DFT results

Si(100)-(2×1), with one Br on each dimer atom, surface Si atom (bonded to 3 Si, and to C of the adsorbate; 2.0 Å below the adsorbate-free surface's top heavy atom) beside reacted AlMe2Cl (split into CH3AlBrCl (with Br from the slab, with no bond to the surface) and CH3 (on Si)), coverage 0.85 per nm² by r2SCAN ΔSCF on r2SCAN+rVV10 geometries (remark: its lab check passed, but had no case like this; other products may be lower) → Si 2p3/2 core ionization energy (relative to the vacuum level of the surface with no adsorbate, calibrated using one experimental peak) 104.77 eV, Si 2p3/2 BE shift from the substrate signal 0.09 eV, initial-state component of the Si 2p3/2 binding energy shift with respect to the substrate line -0.15 eV, screening component of the substrate-referenced silicon 2p3/2 binding-energy shift 0.24 eV
excess Nb atom in non-crystalline W64B20N16, relaxed from the largest voids, site-averaged by r²SCAN (remark: a learned potential made the glass) → QB(Nb) at the TS of the lowest-Ea hop 1.10 e, atomic volume of Nb from Bader analysis, saddle point of the easiest hop 13.2 Å3, magnetic moment of Nb at the easiest hop's saddle 0 μ_B, closest-atom distance from Nb at the transition state of the lowest-barrier diffusion hop 2.13 Å
Ta-site Zr in amorphous Ta40W35Si25, mean across local environments, one per site by r²SCAN (remark: a learned potential made the glass) → Bader effective charge of Zr, positive for electron loss 1.29 e, volume assigned to zirconium by Bader partitioning of the charge density 13.1 Å3, magnetic moment per Zr atom 0 μ_B, separation of the zirconium atom from its closest neighbor 2.59 Å
anatase TiO2 (I41/amd) doped with Ge on 3.12% of the Ti sites (9.1×10²⁰ cm⁻³), ordered neutral dopants, r2SCAN lattice parameters of the pristine host, site symmetry -42m by r²SCAN (remark: not checked against measurements) → average bond length around Ge 1.895 Å, shortest Ge nearest-neighbor distance 1.894 Å, maximum nearest-neighbour distance of Ge 1.895 Å, deviation of the germanium position from the ideal site 0.00 Å, avg. NN bond length of the replaced host atom (undoped) 1.951 Å
solid FeCl2 in C2/m, etch reaction FeCl2(s) + en(g) → FeCl2(en)(g) (en = ethylenediamine) by r2SCAN+rVV10 → net reaction energy per atom removed 0.01 eV
monoclinic zirconia, Ag_i, ground-state configuration along the migration path by GGA-PBEsol (remark: a rival form or path lies close; the supercell may bias an open shell's anisotropy; not checked against measurements) → lowest principal value of the elastic dipole tensor for q = +2, EF = E_VBM (positive = expansive) 4.8 eV, intermediate principal value of the elastic dipole tensor (positive = expansive) for charge state +2, Fermi level at the VBM 14.6 eV, elastic dipole tensor, max. principal value (q = +2, EF at VBM, > 0 for expansion) 17.3 eV
Mo(110) (clean), band of the antisymmetric Mo-N stretch of NH bonded to three Mo (the higher in wavenumber of 2 such; one mode per cell) at the reacting site after the step NH2* → NH* + H* (earlier: NH2 is adsorbed alone), cell area 1.1 nm² by r2SCAN+rVV10 (remark: not checked against measurements; the product may have lower forms) → integrated IR absorption intensity per cell, polarised along the surface normal 0.0 km/mol
bare Si0.5Ge0.5(100), with buckled dimers (p(2×2)), Cl atom (bonded to Si, and to Si of the surface) of intact adsorbed SiMe3Cl, coverage 0.82 per nm² by r2SCAN ΔSCF on r2SCAN+rVV10 geometries (remark: not checked against measurements; one random arrangement of the alloy; at best metastable, as a reacted form is lower) → Cl 2p3/2 binding energy minus that of Cl bonded to Si in gaseous SiMe3Cl -0.10 eV, initial-state part of the Cl 2p3/2 shift (relative to Cl bonded to Si in gaseous SiMe3Cl) 2.21 eV, final-state (screening) part of the Cl 2p3/2 shift (relative to Cl bonded to Si in gaseous SiMe3Cl) -2.31 eV
β-Si3N4(0001) with 6.0 NH2 and 6.0 NH per nm², reaction Si-N-H* + Ti(NMe2)4 → Si-N-Ti(NMe2)3* + HNMe2 (next cycle's ligand exchange; following N-H* + SiCl4 → N-SiCl3* + HCl and then N-SiCl3* + NH3 → N-SiCl2(NH2)* + HCl and then N-SiCl2(NH2)* + NH3 → N-SiCl(NH2)2* + HCl and then N-SiCl(NH2)2* + NH3 → N-Si(NH2)3* + HCl; the grafted Si is bonded to one NH of the surface), 1.50 nm² cell by r2SCAN+rVV10 (remark: not checked against measurements) → reactant adsorption energy (negative if bound) -0.74 eV, overall reaction energy ΔE (isolated reactants → isolated products) -0.54 eV, energy change on going from infinitely separated reactants to surface-bound products, before any desorb -0.39 eV
a-SiO2 slab carrying 1.4 free OH per nm² of surface, etch step (*O)2SiF2 + HF(g) + H2O(g) → (*O)SiF3 + *OH + H2O(g) (HF breaking the Si-O back bond, with H2O as the proton's relay; once the site has reacted with 1 HF), at the Si atom initially bonded to two F (1.58, 1.58 Å) and two O (1.59, 1.61 Å), 1.61 Å bond cleaved, 1.45 nm² surface cell by r2SCAN+rVV10 (remark: one patch of a glass that a learned potential made; one site of one small amorphous model; the surface is metastable, as it has a lower form) → ZPE correction to the activation energy from the adsorbed state -0.03 eV, transition-state ZPVE relative to that of the separated reactants 0.15 eV, zero-point energy correction to the co-adsorption energy of the two reactant molecules 0.18 eV
supported Bi_4 cluster on bare ZrN(100), putative global minimum, unreacted with the surface by RPBE (remark: the same calculation in r2SCAN+rVV10 missed its lab check; the program warned about an electronic state) → energy to remove one atom from the cluster as an isolated adatom 0.42 eV
NH3-assisted Si(NHSiH3)2(NH2)-NHSiH3 + H2O reaction (aqueous Si–N cleavage, silicon nitride cluster model), with 3 extra explicit water molecules and 1 M etchant, via an associative route by ωB97M-V/C-PCM//B3LYP-D4 (remark: this method missed its lab check) → reactant-complex free energy at 25 °C, referenced to the free reactants 24.7 kJ mol⁻¹, first transition-state free energy with respect to infinitely separated reactants (silicon–oxygen bond formation and hydrogen transfer, 25 °C) 74.8 kJ mol⁻¹, free energy of intermediate 1 (adduct) at 25 °C with respect to the separated reactants 71.5 kJ mol⁻¹, G_rel of the 2nd TS (H transfer, 25 °C, reference: reactants at infinite separation) 82.5 kJ mol⁻¹, free energy of intermediate 2 (an adduct) with respect to the isolated reactants at 25 °C 22.6 kJ mol⁻¹, ΔG(TS3, H transfer) vs. separated reactants at 25 °C 72.4 kJ mol⁻¹